Computed values

a-In-Zn-O (cation ratio In:Zn = 5:1), O atom (of a hydroxyl; neighbours In at 2.28 Å (which has 6 O), In at 2.29 Å (6 O), In at 2.45 Å (6 O); H at 0.996 Å; 1.0 Å from the defect) at interstitial H (charge -1; as a hydroxyl; nearest metals In at 2.6 Å, In at 2.8 Å, In at 2.8 Å, In at 2.8 Å and In at 2.8 Å) / r2SCAN meta-GGA (remark: such values missed their lab check; a learned potential made the glass; it may ionize in a larger cell; metals trap two of the electrons, and in HSE06 such forms are almost never as stable as charge +1; includes a lasting rearrangement of the glass) / ¹⁷O C_Q: -3.28 MHz / asymmetry η_Q of the quadrupole coupling tensor: 0.46
amorphous In-Ga-Zn-O (In:Ga:Zn = 1:1:4), O atom (bonded to 2 Ga and 1 Zn; 2.83 Å from the defect) at an O vacancy holding two H (charge +2; as one H on metal and a hydroxyl; the missing O was bonded to 1 In, 1 Ga and 2 Zn; nearest metals Ga at 1.9 Å, Zn at 2.0 Å, In at 2.6 Å, Ga at 3.3 Å and Zn at 3.5 Å) / LAK on r²SCAN geometries (remark: such values missed their lab check; a learned potential made the glass; the structure isn't a minimum in HSE06; the sign means little, as η is near 1) / ¹⁷O C_Q: -3.80 MHz
amorphous Ga2O3, O atom (bonded to 4 Ga; 2.57 Å from the defect) at interstitial H (charge -1; as H on metal; nearest metals Ga at 1.6 Å, Ga at 2.8 Å, Ga at 2.9 Å, Ga at 3.0 Å and Ga at 3.2 Å) / LAK on r²SCAN geometries (remark: such values missed their lab check; a learned potential made the glass; usually not the lowest form at this charge) / ¹⁷O C_Q: 3.07 MHz
amorphous Ga-Zn oxide (Ga:Zn = 1:2), O atom (bonded to 2 Ga and 1 Zn at 1.83 to 2.00 Å) (the lower in coupling of 2 such), defect-free, quenched sample 4 / r²SCAN with semicore states (remark: such values missed their lab check; a learned potential made the glass) / ¹⁷O C_Q: 4.35 MHz
a-Ga-Zn-O (cation ratio Ga:Zn = 5:1), O atom (neighbours Ga at 1.80 Å (which has 4 O), Ga at 1.86 Å (6 O), Ga at 2.33 Å (5 O); 3.69 Å from the defect) at an O vacancy (charge 0; the missing O was bonded to 3 Ga; nearest metals Ga at 1.3 Å, Ga at 1.4 Å, Ga at 3.0 Å, Ga at 3.2 Å and Ga at 3.5 Å) / LAK on r²SCAN geometries (remark: such values missed their lab check; a learned potential made the glass; includes a lasting rearrangement of the glass) / ¹⁷O C_Q: 3.89 MHz / asymmetry η_Q of the quadrupole coupling tensor: 0.76
amorphous In-Ga-Zn-O (In:Ga:Zn = 3:1:1), O atom (bonded to 2 In, 1 Ga and 1 Zn; 3.22 Å from the defect) at interstitial H (charge +1; as a hydroxyl; nearest metals Ga at 2.4 Å, In at 2.6 Å, Ga at 2.6 Å, In at 2.9 Å and In at 2.9 Å) / HSE06 on r²SCAN geometries (remark: such values missed their lab check; a learned potential made the glass) / ¹⁷O C_Q: -2.75 MHz
a-In-Ga-O (cation ratio In:Ga = 1:2), O atom (bonded to 3 In; 2.77 Å from the defect) at an O vacancy holding two H (charge 0; as two H on metals; the missing O was bonded to 2 Ga; nearest metals Ga at 1.7 Å, Ga at 1.9 Å, Ga at 2.6 Å, In at 3.4 Å and In at 3.5 Å) / r2SCAN meta-GGA (remark: such values missed their lab check; a learned potential made the glass; includes a lasting rearrangement of the glass) / ¹⁷O C_Q: 5.43 MHz / asymmetry η_Q of the quadrupole coupling tensor: 0.17
amorphous In-Ga-Zn oxide (In:Ga:Zn = 1:3:2), O atom (bonded to 1 In, 1 Ga and 1 Zn; 3.07 Å from the defect) at an O vacancy holding one H (charge +1; as H on metal; the missing O was bonded to 2 In and 1 Ga; nearest metals In at 1.9 Å, In at 2.1 Å, Ga at 2.8 Å, Zn at 3.3 Å and Ga at 3.4 Å) / LAK on r²SCAN geometries (remark: such values missed their lab check; a learned potential made the glass) / ¹⁷O C_Q: -3.86 MHz
amorphous In-Ga-Zn-O (In:Ga:Zn = 2:3:1), O atom (bonded to 2 Ga and 1 Zn; 3.03 Å from the defect) at interstitial H (charge -1; as H on metal; nearest metals Zn at 1.7 Å, Zn at 2.0 Å, In at 2.4 Å, In at 2.8 Å and Ga at 3.6 Å) / r2SCAN meta-GGA (remark: such values missed their lab check; a learned potential made the glass; usually not the lowest form at this charge; includes a lasting rearrangement of the glass) / ¹⁷O C_Q: 4.45 MHz / asymmetry η_Q of the quadrupole coupling tensor: 0.76
amorphous In-Ga-Zn-O (In:Ga:Zn = 2:1:3), O atom (bonded to 1 Ga and 3 Zn; 3.76 Å from the defect) at interstitial H (charge -1; as a hydroxyl; nearest metals Zn at 2.4 Å, Ga at 2.4 Å, In at 2.6 Å, In at 2.8 Å and Zn at 3.0 Å) / HSE06 on r²SCAN geometries (remark: such values missed their lab check; a learned potential made the glass; metals trap two of the electrons, and in HSE06 such forms are almost never as stable as charge +1) / ¹⁷O C_Q: 4.46 MHz
a-In-Zn-O (cation ratio In:Zn = 1:3), O atom (bonded to 1 In and 3 Zn at 1.91 to 2.13 Å), no defects, quench #7 / r²SCAN with semicore states (remark: such values missed their lab check; a learned potential made the glass; the sign means little, as η is near 1) / ¹⁷O C_Q: -1.95 MHz
amorphous In-Ga-Zn-O (In:Ga:Zn = 4:1:1), O atom (bonded to 3 In at 2.05 to 2.14 Å), no defects, quench #7 / LAK on r²SCAN geometries (remark: such values missed their lab check; a learned potential made the glass; the sign means little, as η is near 1) / ¹⁷O C_Q: -4.21 MHz
low-density a-InGaZnO4 (ρ = 5.53 g/cm³), O atom (bonded to 1 In and 3 Zn; 2.91 Å from the defect) at an O vacancy holding one H (charge -1; as H on metal; the missing O was bonded to 1 Ga and 2 Zn; nearest metals Zn at 1.2 Å, Zn at 1.8 Å, Ga at 1.9 Å, Zn at 3.3 Å and Ga at 3.8 Å) / r2SCAN meta-GGA (remark: such values missed their lab check; a learned potential made the glass; it may ionize in a larger cell; metals trap two of the electrons, and in HSE06 such forms are almost never as stable as charge +1) / ¹⁷O C_Q: 1.71 MHz / asymmetry η_Q of the quadrupole coupling tensor: 0.77
amorphous In-Ga-Zn-O (In:Ga:Zn = 10:1:1), O atom (bonded to 2 In and 1 Ga; 3.06 Å from the defect) at an O vacancy holding two H (charge 0; as two H on metals; the missing O was bonded to 3 In and 1 Ga; nearest metals Ga at 1.8 Å, In at 2.3 Å, In at 2.4 Å, In at 2.5 Å and In at 3.6 Å) / r2SCAN meta-GGA (remark: such values missed their lab check; a learned potential made the glass; includes a lasting rearrangement of the glass) / ¹⁷O C_Q: 4.59 MHz / asymmetry η_Q of the quadrupole coupling tensor: 0.20
a-In-Zn-O (cation ratio In:Zn = 1:5), O atom (bonded to 2 In and 2 Zn; 3.29 Å from the defect) at an O vacancy (charge 0; the missing O was bonded to 1 In and 3 Zn; nearest metals In at 2.1 Å, Zn at 2.2 Å, Zn at 2.5 Å, Zn at 2.7 Å and Zn at 3.1 Å) / HSE06 on r²SCAN geometries (remark: such values missed their lab check; a learned potential made the glass; it may ionize in a larger cell) / ¹⁷O C_Q: 3.56 MHz
a-In-Zn-O (cation ratio In:Zn = 1:2), O atom (bonded to 2 In and 2 Zn at 1.99 to 2.16 Å) (the higher in coupling of 2 such), no defects, quench #3 / r²SCAN with semicore states (remark: such values missed their lab check; a learned potential made the glass) / ¹⁷O C_Q: 2.41 MHz
amorphous In-Ga oxide (In:Ga = 3:1), O atom (of a hydroxyl; neighbours In at 2.19 Å (which has 6 O), In at 2.26 Å (7 O), In at 2.26 Å (5 O); H at 0.977 Å; 0.98 Å from the defect) at interstitial H (charge -1; as a hydroxyl; nearest metals In at 2.4 Å, Ga at 2.6 Å, In at 2.6 Å, In at 2.7 Å and In at 2.8 Å) / HSE06 on r²SCAN geometries (remark: such values missed their lab check; a learned potential made the glass; it may ionize in a larger cell; metals trap two of the electrons, and in HSE06 such forms are almost never as stable as charge +1) / ¹⁷O C_Q: -5.10 MHz / asymmetry η_Q of the quadrupole coupling tensor: 0.76
amorphous In-Ga-Zn-O (In:Ga:Zn = 3:2:1), O atom (bonded to 2 In and 1 Ga; 3.61 Å from the defect) at interstitial H (charge -1; as H on metal; nearest metals In at 1.8 Å, Ga at 1.9 Å, Ga at 2.3 Å, In at 2.6 Å and Ga at 3.7 Å) / LAK on r²SCAN geometries (remark: such values missed their lab check; a learned potential made the glass; usually not the lowest form at this charge; includes a lasting rearrangement of the glass; the sign means little, as η is near 1) / ¹⁷O C_Q: -4.47 MHz
amorphous In-Ga-Zn-O (In:Ga:Zn = 1:3:6), O atom (bonded to 2 Ga and 2 Zn; 3.86 Å from the defect) at an O vacancy holding two H (charge 0; as two H on metals; the missing O was bonded to 3 In and 1 Zn; nearest metals Zn at 2.3 Å, In at 2.3 Å, In at 2.4 Å, In at 2.5 Å and In at 3.0 Å) / r2SCAN meta-GGA (remark: such values missed their lab check; a learned potential made the glass) / ¹⁷O C_Q: -1.71 MHz / asymmetry η_Q of the quadrupole coupling tensor: 0.25
a-In-Zn-O (cation ratio In:Zn = 2:1), O atom (bonded to 3 In and 1 Zn; 2.79 Å from the defect) at an O vacancy (charge +2; the missing O was bonded to 2 In and 2 Zn; nearest metals Zn at 2.0 Å, In at 2.2 Å, Zn at 2.3 Å, In at 2.4 Å and In at 3.6 Å) / r2SCAN meta-GGA (remark: such values missed their lab check; a learned potential made the glass; includes a lasting rearrangement of the glass) / ¹⁷O C_Q: 1.43 MHz / asymmetry η_Q of the quadrupole coupling tensor: 0.37
a-In-Ga-O (cation ratio In:Ga = 1:5), O atom (bonded to 4 Ga; 2.47 Å from the defect) at interstitial H (charge -1; as H on metal; nearest metals Ga at 1.7 Å, Ga at 1.8 Å, Ga at 2.7 Å, Ga at 3.2 Å and Ga at 3.2 Å) / HSE06 on r²SCAN geometries (remark: such values missed their lab check; a learned potential made the glass; usually not the lowest form at this charge) / ¹⁷O C_Q: 2.17 MHz
a-Ga-Zn-O (cation ratio Ga:Zn = 1:5), O atom (bonded to 4 Zn; 2.75 Å from the defect) at interstitial H (charge -1; as H on metal; nearest metals Zn at 1.6 Å, Zn at 1.7 Å, Ga at 3.3 Å, Zn at 3.4 Å and Zn at 3.5 Å) / HSE06 on r²SCAN geometries (remark: such values missed their lab check; a learned potential made the glass; usually not the lowest form at this charge; includes a lasting rearrangement of the glass) / ¹⁷O C_Q: -1.97 MHz
amorphous In-Ga-Zn-O (In:Ga:Zn = 1:1:2), O atom (bonded to 1 In and 2 Zn; 3.26 Å from the defect) at interstitial H (charge -1; as a hydroxyl; nearest metals Zn at 2.2 Å, In at 2.4 Å, Zn at 2.4 Å, Zn at 2.7 Å and Zn at 3.0 Å) / r2SCAN meta-GGA (remark: such values missed their lab check; a learned potential made the glass; it may ionize in a larger cell; metals trap two of the electrons, and in HSE06 such forms are almost never as stable as charge +1) / ¹⁷O C_Q: 4.89 MHz / asymmetry η_Q of the quadrupole coupling tensor: 0.50
amorphous In-Ga-Zn-O (In:Ga:Zn = 1:4:1), O atom (bonded to 3 Ga and 1 Zn at 1.88 to 2.15 Å), no defects, quench #8 / LAK on r²SCAN geometries (remark: such values missed their lab check; a learned potential made the glass) / ¹⁷O C_Q: -3.69 MHz